Calculated properties

- SrTi2B2O7 in R32: SCAN magnetization M 0.17 Bohr magnetons per atom
- PbCdO2 in P4mm: DFT-LDA computed min. direct gap 1.529 eV
- GeSi5N8 in R-3m, -1.5% biaxial strain in the (0001) plane: HSE06@PBE computed energy gap 3.93 eV
- SiP2O7 in P21/c: SCAN (remark: doubtful: it includes the strain energy of another functional's geometry) ΔE (vs. P63/m phase) 54.28 meV atom⁻¹
- NaInClI in P4/mmm: DFT (PBEsol) direction-averaged hole mass mh (harmonic mean) 0.136 m0
- LaNbSe4 in I41/a: DFT (PBE) volume 28.9 Å³ per atom
- Co3Ag in Imm2, [001], [010] shear strain component = +3%: DFT (PBEsol) computed energy gap 0.00 eV
- PdNi2 in P-3m1: DFT (PBE) density of states within about 0.2 eV of the Fermi energy 1.763 states/eV per atom, avg. Fermi velocity vF 2.429 10⁵ m/s, DOS spin polarization near EF -78.26 %, max. atomic spin moment ms 0.765 μB